First-principles data

clinopyroxene NaInGe₂O₆ / r2SCAN0 / theoretical widest gap near the Fermi level 5.764 eV / theoretical gap between filled and empty levels 5.764 eV
Ga₂AlB₃As₆ (P1), phosphorus incorporated on the arsenic sublattice (site 5 of 6), substitution level 1/24 / DFT (r2SCAN) / theoretical widest gap near the Fermi level 0.761 eV / theoretical gap between filled and empty levels 0.761 eV